Computed values

Compound & System & Method & Remark & BE(C 1s) relative to E_vac of the surface prior to adsorption (single-line experimental calibration) [eV] \\
\hline
dehydrated amorphous SiO2 surface exposing strained silicon atoms and bearing 1.4 free OH groups per square nanometer & C atom (bonded to 3 H and N; one of 10 alike) of intact adsorbed Ta(NMe2)5, coverage 0.69 per nm² & r²SCAN ΔSCF on r²SCAN+rVV10 geometries & its lab check passed, but had no case like this; one small patch, and a learned potential made the glass; the surface is metastable, as it has a lower form; at best metastable, as a reacted form is lower & 291.71 \\
F-terminated m-HfO2(-111) (18.3 F nm⁻²) & C atom (bonded to H, 2 C and Mg; C-C 1.42 Å, C-Mg 2.31 Å; one of 5 alike) of intact adsorbed MgCp2, coverage 0.76 per nm² & HSE06 ΔSCF on r²SCAN+rVV10 geometries & its lab check passed, but had no case like this; the surface is metastable, as it has a lower form; partly dissociated, with a bond stretched by over 18%; a bond of the surface opens & 290.73 \\